Computed values

[DFT-HSE06] magnesium chloride diammoniate in #12: calculated E_g = 6.4 eV
[DFT-HSE06] CrTa2O5N in #8: calculated E_g = 3.2 eV
[DFT-HSE06] NaInPu2Cl8 in #10: calculated E_g = 2.6 eV
[r2SCAN+rVV10] Sr2TeCl2 in #164: calculated E_g = 3.4 eV
[DFT-HSE06] Sr7Ru6O21 in #146: calculated E_g = 0.0 eV
[DFT-r2SCAN] TlBS3 in Cc: calculated E_g = 1.9 eV
[DFT-HSE06] YbOsO3 in #63: calculated E_g = 0.8 eV
[DFT-r2SCAN] Hf3Zn4Ga2 in #12: calculated E_g = 0.0 eV
[DFT-HSE06] LiMnNpO6 in #102: calculated E_g = 2.4 eV
[r2SCAN+U] Sr3CoNbO7 in #41: calculated E_g = 0.8 eV
[r2SCAN+U] CsMnMo2O8 in #12: calculated E_g = 1.7 eV
[r2SCAN+rVV10] KTlCaCl6 in #163: calculated E_g = 3.0 eV
[DFT-r2SCAN] tetragonal Nb5Ge3: calculated E_g = 0.0 eV; vs experiment: band gap = 0 eV (a metal, no gap)
[DFT-HSE06] CsRb3Au4 in R-3m: calculated E_g = 0.6 eV
[DFT-HSE06] TlTiSn2Cl8 in P-1: calculated E_g = 2.6 eV
[DFT-HSE06] cerium gallate in #62: calculated E_g = 3.4 eV
[DFT-HSE06] CsSeS in P-1: calculated E_g = 1.6 eV
[DFT-HSE06] CaSbSe2F in #129: calculated E_g = 0.0 eV
[DFT-HSE06] LiTl2U2S6 in #12: calculated E_g = 0.7 eV
[DFT-HSE06] MgTi3V5O16 in #1: calculated E_g = 1.0 eV
[GW (G₀W₀@r2SCAN)] Y2SiO4(CO3) in #2: calculated E_g = 8.1 eV
[DFT-HSE06] Y3MoO7 in #20: calculated E_g = 1.3 eV
[DFT-r2SCAN] PdPtSe2 in P-4m2: calculated E_g = 0.0 eV
[DFT-r2SCAN] SrCa5Mg4 in #123: calculated E_g = 0.0 eV